Computed values

crystal, symmetry, system, method, result
VSb₃Te₈, R3̄m, -, PBEsol+DMFT, largest long-lived d-shell local moment in the paramagnetic state 1.741 μB; max. instantaneous d moment 2.427 μB
CoAgAl₅, R3m, -, PBEsol+DMFT, largest long-lived d-shell local moment in the paramagnetic state 0.362 μB; max. instantaneous d moment 1.403 μB; effective mass enhancement 1.426
Mn3CoFe6Ni6, I4mm, -1.5% uniaxial strain along [001], PBEsol+DMFT, largest long-lived d-shell local moment in the paramagnetic state 3.005 μB; max. instantaneous d moment 3.308 μB
ZrGa2-type TiAl₂, -, +6.75% shear strain between [001] and [010], PBEsol+DMFT, largest long-lived d-shell local moment in the paramagnetic state 0.124 μB; max. instantaneous d moment 1.651 μB; effective mass enhancement 1.152